Computed values

Crystal	Case	Method	Remark	Transition-state Bader charge q of the reacting lanthanum atom [e]	Transition-state Bader charge q of the reacting oxygen atom [e]	Transition-state Bader charge q of the reacting sulfur atom [e]	Transition-state Bader charge q of the reacting chlorine atom [e]
bare hexagonal La2O3(0001)	etch step SOCl2(g) → Cl (on 2 La) + SOCl (on 1 La and 1 O), with the surface's La-O formed (SOCl2 breaking its S-Cl bond), 1.20 nm² cell	r²SCAN+rVV10	the saddle covers only a later part of the step; charges from the smooth valence density	2.09	-1.25	1.88	-0.55